First-principles data

compound; case; functional; remark; n-type Schottky barrier shift at the top interface with respect to the stoichiometric case [eV]
a shorted capacitor of polar (Pca21) HfO2 (111) between Ru(0001) electrodes; 6 cation planes thick, hcp Ru strained to fit the film, abrupt single-domain model, polarization counted from cubic fluorite, with 1/2 O removed for each outermost cation at its top interface, polarized away from the top interface; LDA on r²SCAN+rVV10 geometries; not checked against measurements; -0.17
a shorted capacitor of polar (Pca21) Hf0.5Zr0.5O2 (111) between Ir(111) electrodes; 6 cation planes thick, ordered alloy, fcc Ir strained to fit the film, abrupt single-domain model, polarization counted from cubic fluorite, with 1/2 N added for each outermost cation at its top interface, polarized away from the top interface; RPBE on r²SCAN+rVV10 geometries; not checked against measurements; 0.63
short-circuited Mo(110)/Hf0.5Zr0.5O2(001)/Mo(110) capacitor with a polar Pca2_1 film; 8 cation planes thick, ordered alloy, bcc Mo strained to fit the film, single domain, polarization counted from cubic fluorite, with In in place of all the outermost cations and 1/2 O removed for each outermost cation at its top interface, polarized away from the top interface; PBEsol on r²SCAN+rVV10 geometries; "not checked against measurements; an interface reacted"; 1.62
short-circuited Ru(0001)/ZrO2(111)/Ru(0001) capacitor with a polar Pca2_1 film; 6 cation planes thick, hcp Ru strained to fit the film, abrupt single-domain model, polarization counted from cubic fluorite, with 1/2 O added for each outermost cation at its top interface, polarized away from the top interface; PBEsol on r²SCAN+rVV10 geometries; not checked against measurements; 0.42